- vacuum-separated ZrO2 (011) slab containing 8 cation planes and constructed from the non-centrosymmetric orthorhombic structure (space group Pca2_1), polar c direction, ε∥ = -1.5% (biaxial), both faces bare, their signs taken from the polarization as cut: LDA on r2SCAN+rVV10 geometries (remark: not checked against measurements; the film left that phase as it relaxed, and what it became depends on the search) surface excess energy per unit area, averaged over both sides and referenced to the equally strained crystal 1.407 J/m², E_rel (ref. bulk m-phase, P21/c, at zero strain) 437.2 meV per cation, difference in vacuum energy level, positively poled face minus negatively poled face 0.00 eV